DFT results

| formula | symmetry | method | refractive index at 589 nm (at 45° from a) | refractive index at 589 nm (at 18° from c) | refractive index at 589 nm (along b) |
|---|---|---|---|---|---|
| RbGd(NH2)4 | No. 15 | r2SCAN shifted to the HSE06 gap | 1.66 | 1.70 | 1.70 |